Computed values

According to ωB97X-D3(BJ), gaseous MoF4Cl2⁺ (doublet, cation of: dichlorotetrafluoromolybdenum) has a smallest F–Mo–F bond angle of 88 deg and a maximum F-Mo-F angle of 159 deg.